Computed values

Formula, Case, Theory, Remark, Lower limit of log_10[R_uptake(Mo(110))/R_uptake(SiOCH)] at 150 °C, "Maximum log10 ratio of uptake rates, Mo(110) over SiOCH, at 150 °C (upper bound)"
"bare Mo(110) vs. methylated a-SiO2 as a SiOCH model (2.8 nm⁻² Si-CH3, 1.4 nm⁻² OH)", "initial uptake of bis(ethylcyclopentadienyl)ruthenium after the inhibitor aniline (100 Pa; a layer with a one-molecule gap in each cell wherever it stays), precursor partial pressure 10 Pa", transition-state theory on r2SCAN+rVV10 (no better than guessing on published processes), "this method missed its lab check on sticking probabilities; first steps on ideal surfaces, not a film's selectivity; one patch of a glass that a learned potential made; the limits are for a further step that takes 1 s or no time; the slab may have a lower form; this approach missed its lab check on selectivity; uptake on SiOCH is rough", 18.8, 22.8